DFT results

r²SCAN shifted to the HSE06 gap run on Cm2O2(SO4) in C2/c, no. 15 finished: static index of refraction (electronic only) = 1.90, ε∞ = 3.63, 589 nm refractive index = 1.93, birefringence Δn at long wavelengths = 0.044, refractive-index anisotropy at 589 nm = 0.048, Abbe number (νd) = 59